First-principles data

Compound & Space group & Case & Method & Computed bandgap energy [eV] \\
\hline
WMoSi4 (tungsten molybdenum silicide) & Cmme & (110) slab, 7.8-Å-thick slab & LDA & 0.00 \\